First-principles data

We ran ωB97M-V//ωB97X-D3(BJ) on the gas-phase protolysis Sc(OH)2Br + H2O → Sc(OH)3 + HBr (remark: this method missed its lab check on transition metals' reaction enthalpies; a structure keeps a stray imaginary mode) and found that its enthalpy change of the reaction at 298 K is 50.0 kJ/mol, its Gibbs free energy change for the reaction at 100 °C and 1 bar is 51.6 kJ/mol, its Gibbs free energy change for the reaction at 200 °C and 1 bar is 51.8 kJ/mol, its Gibbs free energy change for the reaction at 300 °C and 1 bar is 51.8 kJ/mol and its Gibbs free energy change for the reaction at 400 °C and 1 bar is 51.6 kJ/mol.
We ran r2SCAN-D4//ωB97X-D3(BJ) on the gas-phase proton-transfer reaction MoCl4F + HF → MoCl3F2 + HCl (remark: the same calculation in ωB97M-V missed its lab check on transition metals' reaction enthalpies) and found that its enthalpy change of the reaction at 298 K is -13.2 kJ/mol.